Calculated properties

Within LDA (VWN), an isolated sheet of SnSSe is found to have a CBM effective mass of 0.33 m0. ScNbCo2Bi2 (space group R3m) was studied in LDA, where its CBM effective mass equals 0.93 m0. Within r²SCAN, thortveitite-type Mg2As2O7 (space group C2/m) (-2% uniaxial strain along [100]) is found to have a CBM effective mass of 0.42 m0. NaHSeO4 (space group P21/c, no. 14) was studied in r²SCAN, where its CBM effective mass equals 0.63 m0. WSeS (space group P-3m1) was studied in r²SCAN, where its CBM effective mass equals 0.44 m0. Within optB88-vdW, AsF5 (space group P63/mmc, no. 194) is found to have a CBM effective mass of 0.82 m0. Within GGA-PBE, CsCu2Cl3 (space group Cmcm, no. 63) is found to have a CBM effective mass of 0.41 m0. ordered Hf0.25Zr0.75O2 (space group Pmmm, no. 47) (constrained to the HfTi3O8 lattice) was studied in PW91 (remark: doubtful), where its CBM effective mass equals 0.69 m0. Ca2LaNbO6 (space group Fm-3m, no. 225) was studied in GGA-PBE, where its CBM effective mass equals 0.66 m0. SD-Li2PNO2 ((010) in-plane biaxial strain of +1%) was studied in revPBE+D3(BJ), where its CBM effective mass equals 0.57 m0. Within GGA-PBE, ZrSi3O8 (space group C222) (remark: doubtful) is found to have a CBM effective mass of 2.51 m0. BaSrHfPbO6 (space group Pmm2, no. 25) was studied in r²SCAN (remark: doubtful), where its CBM effective mass equals 0.30 m0. Within SCAN, PbFCl (space group P63/mmc, no. 194) (+0.5% strain applied along the [0001] axis) (remark: doubtful) is found to have a CBM effective mass of 0.42 m0. AsPN2Cl4 (space group Cm, no. 8) (+3% strain applied along the [010] axis) was studied in PBE+D3(BJ), where its CBM effective mass equals 3.27 m0. Within LDA, HgSc2S4 (space group P-42m) is found to have a CBM effective mass of 0.28 m0. Within GGA-PBE, a sheet of O3Br is found to have a CBM effective mass of 2.98 m0. Within r2SCAN+D3(BJ), AlB3N4 (space group P-6m2, no. 187) is found to have a CBM effective mass of 0.75 m0. BaCaMgTeO6 (space group F-43m, no. 216) was studied in r²SCAN, where its CBM effective mass equals 0.39 m0. Within r²SCAN, GeSi11 (space group P-4m2, no. 115) (+3.6% biaxial (001) strain at constant perpendicular cell length) is found to have a CBM effective mass of 0.28 m0. Within GGA-PBE, Ca2SbF (space group R-3m) is found to have a CBM effective mass of 0.32 m0. PbCaTi2O6 (space group I-42m, no. 121) was studied in r²SCAN (remark: doubtful), where its CBM effective mass equals 0.88 m0. Within LDA, cubic SrSnO3 (-1% strain applied along the [111] axis) is found to have a CBM effective mass of 0.17 m0. Within GGA-PBEsol, an isolated sheet of In3GaTe2Se2 (uniaxial strain ε_yy = -2%, y in-plane and ⊥ shortest lattice vector) is found to have a CBM effective mass of 0.20 m0. Ba2CaTi3O9 (space group Amm2, no. 38) (+1.5% biaxial (001) strain at constant perpendicular cell length) was studied in GGA-PBE, where its CBM effective mass equals 0.91 m0.